DFT results

LiCsCl2 [#129] | GGA-PBE | mean atomic volume 30 Å³/atom
CrAgRb2Cl6 [#164] | r²SCAN+rVV10 | magnetic moment 0.0 μ_B/atom
Fe2PbBaO5 [#74] | r2SCAN meta-GGA | mean atomic volume 14 Å³/atom
W2TlRbO8 [#15] | r²SCANh | magnetic moment 0.0 μ_B/atom
Mo3NiTe4 [#2] | GGA-PBE | theoretical energy band gap 0.0 eV
TcCoBi2O6 [#14] | r2SCAN meta-GGA | mean atomic volume 12 Å³/atom
Cr2Ni7O10 [#12] | r²SCAN+U | maximum local magnetic moment 2.41 μ_B | net magnetization 0.00 T | energy of the lowest non-ferromagnetic order relative to the ferromagnetic state -71 meV per magnetic atom
Fe2PbF6 [#70] | PBE+U | mean atomic volume 16 Å³/atom
Hg6Cs2S7 [#102] | r²SCAN+rVV10 | magnetic moment 0.0 μ_B/atom
chromium tantalate [#109] | r²SCAN+U | spin polarisation of the current along its most favourable direction 0.0 % | largest altermagnetic splitting between spin-up and spin-down bands 0.00 eV | average altermagnetic (AM) splitting of opposite-spin bands 0.000 eV | stabilization energy of the best altermagnetic state over the best non-altermagnetic state -9.2 meV per magnetic atom
BaSb [#92] | GGA-PBE | theoretical density 4.70 g cm⁻³ | E_coh 3.24 eV atom⁻¹
Lu2MnCrO7 [C2] | r²SCAN+U | magnetic moment 0.5 μ_B/atom
ZnCo2Ce2 [#64] | r2SCAN meta-GGA | formation energy per atom -0.1 eV atom⁻¹
gold(I) bromide [#63], gap: HSE06, wavelength: 589, thickness: 500 | an independent-particle absorption spectrum (r²SCAN+D4, shifted to HSE06's gap) | theoretical optical absorption edge minus bandgap 0.65 eV | difference in optical absorption threshold between polarizations 0.83 eV | α at λ = 589 nm 0.00 per μm | maximum theoretical power conversion efficiency (PCE) of a solar absorber layer 500 nm thick 1.5 % | RI at 589 nm 2.32 | birefringence (λ = 589 nm) 0.585
Cd3Pt4Cs2 [#72] | r2SCAN meta-GGA | theoretical energy band gap 0.0 eV
Ni3AlO3N [Pm-3m] | r2SCAN meta-GGA | mean atomic volume 9 Å³/atom
FeOsCl8 [Immm] | r²SCAN+U+rVV10 | magnetic moment 0.0 μ_B/atom
MoCsF3 [#140] | r²SCAN+U | theoretical direct gap Eg^dir 3.00 eV
Tm6O7Se2 [P-3m1] | HSE06 hybrid DFT (remark: 4f levels left out) | theoretical direct gap Eg^dir 3.17 eV
BeLiP [#129] | r²SCAN+rVV10 | formation energy per atom -0.7 eV atom⁻¹
Li8Sb2Te [#71] | r2SCAN meta-GGA | mean atomic volume 19 Å³/atom
Na3La2B3O9 [#5] | r2SCAN meta-GGA | mean atomic volume 12 Å³/atom
OsCoF6 [#148] | r²SCAN+U (remark: the magnetic order is undecided) | maximum local magnetic moment 2.62 μ_B | net magnetization 0.00 T | energy of the lowest non-ferromagnetic order relative to the ferromagnetic state -16.8 meV per magnetic atom
Hf2N2Se [P-3m1] | HSE06 hybrid DFT | magnetic moment 0.0 μ_B/atom